bare α-Al2O3(0001), reaction Ta(NtBu)(NEt2)3 → Ta(NtBu)(NEt2)2* + NEt2* (dissociative adsorption), cell area 1.37 nm² by rev-vdW-DF2//r²SCAN+rVV10 (remark: not checked against measurements) => initial-state adsorption energy ΔE$_{ads}$ (negative if energetically favourable) -3.77 eV, ΔE$_{rxn}$ (separated reactants → product) -3.24 eV, reaction energy from infinitely separated reactants to the product, best site found -4.30 eV
amorphous InGaZnO4 with 6.9 OH per nm², B atom (in BCl; bonded to Cl, and to 2 O of the surface) of the adsorbed product of the step O-H* + O-BCl2* → (O)2BCl* + HCl (earlier: BCl3 binds at O-H and loses Cl as HCl), coverage 0.86 per nm² by r²SCAN ΔSCF on r²SCAN+rVV10 geometries (remark: not checked against measurements; one small patch, and a learned potential made the glass; the surface is metastable, as it has a lower form; the product may have lower forms) => B 1s core-level shift with respect to B bound to 3 Cl atoms in gaseous BCl$_{3}$ -3.26 eV, B 1s XPS shift due to initial-state effects, relative to B with 3 bonded Cl neighbors in BCl$_{3}$ vapor -2.44 eV, final-state term of ΔBE(B 1s) vs. gas-phase BCl$_{3}$ (reference B bonded to 3 Cl) -0.82 eV
a-InGaO (In:Ga = 1:2), In atom (with a share of the trapped electrons; neighbours O at 2.12, 2.14 and 2.16 Å; nearest metal Ga at 2.74 Å; 1.78 Å from the defect) at an O vacancy (charge 0; the missing O was bonded to 2 In and 1 Ga; nearest metals In at 1.8 Å, Ga at 1.8 Å, In at 2.5 Å, Ga at 3.6 Å and Ga at 3.6 Å) by LAK on r²SCAN geometries (remark: such values missed their lab check, which had only other elements; a learned potential made the glass) => ¹¹⁵In C_Q -274 MHz, η$_{Q}$ 0.51
amorphous In-Ga-Zn-O (In:Ga:Zn = 1:2:1), Ga atom (with a share of the trapped electrons; neighbours O at 1.85, 1.90 and 1.93 Å; nearest metal Ga at 2.48 Å; 1.8 Å from the defect) at an O vacancy (charge 0; the missing O was bonded to 1 In and 2 Ga; nearest metals Ga at 1.5 Å, Ga at 1.8 Å, In at 2.9 Å, In at 2.9 Å and Zn at 3.2 Å) by LAK ΔSCF on r²SCAN geometries (remark: not checked against measurements; a learned potential made the glass) => gallium 2p core-level binding energy minus its mean value in the film without defects -0.47 eV
ferroelectric orthorhombic HfO$_{2}$, C substitutional on O adjacent to a vacancy on the O sublattice ($\mathrm{C_{O}}$–$\mathrm{V_{O}}$), charge +3, spin 1/2, on the O site with 3 Hf at a mean 2.10 Å and the O site with 4 Hf at a mean 2.18 Å, about C1 symmetry, nucleus: Hf with 5 O at 2.05 to 2.13 Å and 1 C at 2.20 Å, 2.2 Å from the atom with the most spin by HSE06 (remark: the electron may be partly the host's own; the isotropic part lacks core polarization) => ¹⁷⁷Hf Fermi contact hyperfine interaction 53.4 MHz, ¹⁷⁷Hf anisotropic hyperfine parameter b (A∥ = a + 2b) 6.96 MHz
cubic Y$_{2}$O$_{3}$ in Ia$\bar{3}$, Hf substitutional on Y adjacent to the O self-interstitial ($\mathrm{Hf_{Y}}$–$\mathrm{O_{i}}$), C1-symmetric defect with net charge -2 by HSE06 at r²SCAN's lattice => length of the defect's O-Hf bond 2.055 Å
c-Si, substitutional Sb impurity adjacent to a substitutional Te impurity ($\mathrm{Sb_{Si}}$–$\mathrm{Te_{Si}}$), total spin moment of 1 μB in the +2 charge state and 0 μB in the +1 charge state by DD-r²SCAN (remark: it has rearranged away from the named sites; the pair isn't bound at some charges; such values missed their lab check) => classical (Franck-Condon) emission energy for radiative electron capture at charge +2 0.60 eV, vertical absorption energy for exciting a valence band electron to the defect at charge +2 0.54 eV
bare m-ZrO$_{2}$($\bar{1}$11) with adsorbed CF$_{3}$COOH, adsorbed without dissociation, 0.75/nm² by ωB97M-V//r²SCAN+rVV10 (remark: not checked against measurements; at best metastable, as a reacted form is lower in r2SCAN+rVV10; a bond of the surface opens) => adsorption energy, negative when adsorption is favourable -2.26 eV
gaseous PtCl2(PMe3)⁺, doublet, cation of: dichloro(trimethylphosphine)platinum by ωB97X-D3(BJ) => maximum Hirshfeld spin population on a single Cl atom 0.24, Hirshfeld spin population on the PMe3 ligand -0.02
reaction Mo(PhMe)2* → Mo(cyclo[C(CH2)CHCHCHCHCH])(PhMe)* + H* on Mo(110) by harmonic transition-state theory on RPBE//rev-vdW-DF2 (remark: an adsorbate's ring lies on the surface, and has nearly left its metal) => base-10 logarithm of the per-site reverse rate constant in s⁻¹ at 300 °C and unit coverages -8.5
amorphous In-Ga-Zn-O (In:Ga:Zn = 4:1:1), O atom (bonded to 3 In and 1 Ga; to 2 In and 1 Ga without the defect; 3.03 Å from the defect) at interstitial H (charge -1; as a hydroxyl; nearest metals In at 2.5 Å, In at 2.7 Å, In at 2.8 Å, In at 3.2 Å and In at 3.3 Å) by HSE06 on r²SCAN geometries (remark: such values missed their lab check; a learned potential made the glass; metals trap two of the electrons, and in HSE06 such forms are almost never as stable as charge +1; includes a lasting rearrangement of the glass) => ¹⁷O quadrupolar coupling constant C_Q -1.62 MHz
wurtzite AlN in P6$_{3}$mc, Ge substitutional on Al adjacent to the H interstitial ($\mathrm{Ge_{Al}}$–$\mathrm{H_{i}}$), charge 0, Cs symmetry, atom: the defect's H, with 1 Ge and 2 Al as neighbours by r2SCAN => ω$_{E}$ (stiffest axis, all other atoms clamped) 1710 cm⁻¹, middle principal Einstein frequency of the atom with the rest of the lattice held fixed 1592 cm⁻¹, Einstein wavenumber along the softest principal axis (all other atoms fixed) 1346 cm⁻¹
low-cristobalite SiO$_{2}$(101) (single-silanol coverage: 4.9 nm⁻²), band of the Si-O stretch of O bonded to Hf and Si (mixed with the Hf-O stretch of O bonded to Hf and Si; one mode per cell) at the reacting site before the step O-HfI3* + NH3 → O-HfI2(NH2)* + HI (earlier: HfI4 binds at O-H and loses I as HI), 1.6 nm² surface cell by PBEsol (remark: not checked against measurements; rough, from few k-points) => sum of the two in-plane components of the infrared intensity per cell 220 km/mol
amorphous Ta$_{50}$N$_{32}$O$_{18}$ with one added Be atom, starting positions at the largest voids, after relaxation, mean over sites by RPBE on r²SCAN geometries (remark: not checked against measurements; a learned potential made the glass) => dissolution energy relative to bulk Be -0.56 eV
wurtzite GaN in P6$_{3}$mc, In substitutional on Ga adjacent to a Mn substitutional on Ga ($\mathrm{In_{Ga}}$–$\mathrm{Mn_{Ga}}$), charge +2, spin 1, about C1 symmetry, nucleus: Mn with 4 N at 1.78 to 1.82 Å, part of the defect and with the most spin by r²SCAN on HSE06 geometries (remark: transition-metal guests' couplings missed their lab check; the orbital term is left out, and may be large) => ⁵⁵Mn isotropic hyperfine coupling constant -57.2 MHz, A$_{aniso}$(⁵⁵Mn) (A∥ = A$_{iso}$ + 2A_aniso) 2.05 MHz
a-InGaO (In:Ga = 3:1), O atom (bonded to 2 In and 1 Ga; 3.23 Å from the defect) at an O vacancy holding one H (charge -1; as H on metal; the missing O was bonded to 2 In and 2 Ga; nearest metals Ga at 1.8 Å, In at 2.3 Å, In at 2.6 Å, Ga at 3.4 Å and Ga at 3.5 Å) by LAK on r²SCAN geometries (remark: such values missed their lab check; a learned potential made the glass; the structure isn't a minimum in HSE06; it may ionize in a larger cell; metals trap two of the electrons, and in HSE06 such forms are almost never as stable as charge +1; includes a lasting rearrangement of the glass) => ¹⁷O quadrupolar coupling constant C_Q 5.91 MHz
β-Ga2O3 in C2/m, Al on Ga's site next to Hf on Ga's site, charge +1, on the Ga site with 6 O at 1.94 to 2.07 Å by r2SCAN => net atomic charge from Bader analysis for one O atom 3.2 Å from the center of the defect -1.40 e, net atomic charge from Bader analysis for one O atom 3.3 Å from the center of the defect -1.39 e, mean Bader charge per atom for 2 O atoms lying 3.4 Å from the defect center -1.31 e, net atomic charge from Bader analysis for one O atom 3.7 Å from the center of the defect -1.30 e, net atomic charge from Bader analysis for one Ga atom 4.1 Å from the center of the defect 2.00 e, net atomic charge from Bader analysis for one Ga atom 4.3 Å from the center of the defect 1.92 e
BN in F-43m, interstitial B, charge +3, Td symmetry by RPBE at r²SCAN's lattice => interatomic distance d_B–N from the defect B, averaged over 4 adjacent N atoms 1.525 Å
a-InGaO (In:Ga = 1:5), O atom (bonded to 1 In and 2 Ga; 3.62 Å from the defect) at interstitial H (charge -1; as a hydroxyl; nearest metals Ga at 2.4 Å, Ga at 2.6 Å, Ga at 2.7 Å, Ga at 2.7 Å and Ga at 2.8 Å) by HSE06 on r²SCAN geometries (remark: such values missed their lab check; a learned potential made the glass; metals trap two of the electrons, and in HSE06 such forms are almost never as stable as charge +1) => ¹⁷O quadrupolar coupling constant C_Q 6.58 MHz
clean InN(10-10), reaction GeH4(g) → GeH3* + H* (dissociative adsorption; GeH3 goes to the N atom and H to the In atom) at two top atoms that face each other across a trough (bare In and bare N), 1.61 nm² cell by r²SCAN+rVV10 (remark: not checked against measurements) => binding energy before reaction (negative if bound) -0.46 eV, ΔE$_{rxn}$ from the separated reactants to the product -1.52 eV
extra La atom in porous OSG (SiCOH) with CH3:Si = 2:3, average of the lowest-energy sites of the cells by r²SCAN+rVV10 on r²SCAN geometries (remark: not checked against measurements; the glass is a bond-switching model) => (+2/+1) thermodynamic transition level above the valence band edge 1.62 eV, (+1/0) thermodynamic transition level above the valence band edge 4.86 eV
C-type (bixbyite) In$_{2}$O$_{3}$(111) without adsorbates, C atom (in CHO2; bonded to H and 2 O) of reacted HCOOH (split into CHO2 (on In) and H (on O)), surface concentration Γ = 0.56 nm⁻² by r²SCAN ΔSCF on r²SCAN+rVV10 geometries (remark: not checked against measurements; other products may be lower) => initial-state term of the C 1s core-level binding-energy shift relative to C with one H and 2 O neighbours in gaseous HCOOH 0.27 eV